DFT results

Within r²SCAN+rVV10, an antipolar Pbca Hf0.5Zr0.5O2 (100) slab in vacuum (6 cation layers) (indexed on a 10.0 × 5.2 × 5.1 Å cell, Hf and Zr in alternate planes, with 2 × (O added as a peroxide) on each face per 27 Å² cell) (remark: not checked against measurements) is found to have a Δd_1,2/d_bulk (cation layers counted from the surface, average of both surfaces) of 1.8 %, a Δd_2,3/d_bulk (cation layers counted from the surface, average of both surfaces) of 0.0 % and a Δd_3,4/d_bulk (cation layers counted from the surface, average of both surfaces) of 0.3 %.